Crystal	Symmetry	Case	Functional	Remark	Surface energy [J/m²]
Sr2CrN3	P-1	(010) surface, ending in Sr over N	r2SCAN	The ionisation energy lies outside the usual range, so it may be wrong	1.02
(100) YPd2In surface	#225	top layer half a layer of Pd, then YIn	r2SCAN	-	1.35
(11-1) Ni3Se4O10Cl2 surface	#12	top layer Cl, then Ni	r2SCAN+U	-	0.27
(111) Na2RuO3 surface	#15	top layer O, then O	r2SCAN	-	1.16
tetragonal zircon BiVO4	I41/amd	(110) surface, ending in 2 O over BiV	r2SCAN	-	0.59
Ba4Y2Fe2O11	Pmc21	(010) surface, ending in O over 2 O	r2SCAN+U	-	0.82
(13-1) CrP4 surface	#15	top layer P, then 2 P	r2SCAN	-	0.72
(100) Heusler ScNi2Sn surface	-	top layer half a layer of Ni, then ScSn	r2SCAN	-	1.78
(001) X2-Lu2SiO5 surface	#15	top layer Lu, then O	r2SCAN	-	1.62
(110) Ca2RhCuIn surface	#44	top layer half a layer of In, then Ca	r2SCAN	-	1.02
(001) EuUI6 surface	#15	top layer 3 I, then EuU	r2SCAN+rVV10	-	0.09
anglesite (PbSO4)	Pnma	(101) surface, ending in Pb over 2 O	r2SCAN	-	0.31
(001) La2Ni2Al surface	#15	top layer half a layer of Ni, then La	r2SCAN	-	1.15
Co4B6O13	I-43m	(100) surface, ending in half a plane of B over 2 Co	r2SCAN+U	-	1.88
(101) Sr2Ti2O5 surface	#123	top layer half a layer of Sr, then TiO	r2SCAN	-	1.14
(100) CsCl-type CsI surface	-	top layer half a layer of I, then Cs	r2SCAN+rVV10	-	0.34